Mg4In3 in I4/mmm; r2SCAN; unscreened free-carrier plasma energy ħω_p: 7.64 eV; lowest principal unscreened plasma frequency: 6.32 eV; lowest volume plasmon energy Ep: 11.26 eV; plasmonic quality factor −ε1/ε2 at 633 nm: 1.8; fraction of incident sunlight absorbed by an opaque specimen: 14 %; visible transmittance T_vis at a film thickness of 10 nm: 16 %
AgSbTe in C2/m; r²SCAN+rVV10; unscreened free-carrier plasma energy ħω_p: 4.41 eV; lowest principal unscreened plasma frequency: 2.81 eV; lowest volume plasmon energy Ep: 15.43 eV; plasmonic quality factor −ε1/ε2 at 633 nm: 0.07; fraction of incident sunlight absorbed by an opaque specimen: 39 %; visible transmittance T_vis at a film thickness of 10 nm: 17 %
ScCu4ZnGa2 in R-3m; r2SCAN; unscreened free-carrier plasma energy ħω_p: 6.44 eV; lowest principal unscreened plasma frequency: 6.30 eV; lowest volume plasmon energy Ep: 14.12 eV; plasmonic quality factor −ε1/ε2 at 633 nm: 0.58; fraction of incident sunlight absorbed by an opaque specimen: 34 %; visible transmittance T_vis at a film thickness of 10 nm: 34 %
Mg₄AgAl in #97; r2SCAN; unscreened free-carrier plasma energy ħω_p: 6.34 eV; lowest principal unscreened plasma frequency: 6.07 eV; lowest volume plasmon energy Ep: 11.06 eV; plasmonic quality factor −ε1/ε2 at 633 nm: 1.5; fraction of incident sunlight absorbed by an opaque specimen: 18 %; visible transmittance T_vis at a film thickness of 10 nm: 21 %
MgAu₄Al₂ in #194; r2SCAN; unscreened free-carrier plasma energy ħω_p: 6.38 eV; lowest principal unscreened plasma frequency: 5.58 eV; plasmonic quality factor −ε1/ε2 at 633 nm: 0.77; fraction of incident sunlight absorbed by an opaque specimen: 25 %; visible transmittance T_vis at a film thickness of 10 nm: 15 %; spectral extent of optical hyperbolicity: 0.00 eV
Ca₄HfTa₃N₈ in #166; r2SCAN; unscreened free-carrier plasma energy ħω_p: 4.69 eV; lowest principal unscreened plasma frequency: 3.79 eV; lowest volume plasmon energy Ep: 1.82 eV; optical transparency window width ΔE above the plasmon: 0.00 eV; fraction of incident sunlight absorbed by an opaque specimen: 53 %; visible transmittance T_vis at a film thickness of 10 nm: 73 %
SrCu₂Ag in #160; r2SCAN; unscreened free-carrier plasma energy ħω_p: 5.19 eV; lowest principal unscreened plasma frequency: 2.91 eV; lowest volume plasmon energy Ep: 7.34 eV; plasmonic quality factor −ε1/ε2 at 633 nm: 1.4; fraction of incident sunlight absorbed by an opaque specimen: 31 %; visible transmittance T_vis at a film thickness of 10 nm: 51 %
In₂Ta₃Se₆ in #187; r²SCAN+rVV10; unscreened free-carrier plasma energy ħω_p: 1.88 eV; lowest principal unscreened plasma frequency: 1.29 eV; lowest volume plasmon energy Ep: 19.86 eV; fraction of incident sunlight absorbed by an opaque specimen: 60 %; visible transmittance T_vis at a film thickness of 10 nm: 38 %; spectral extent of optical hyperbolicity: 0.00 eV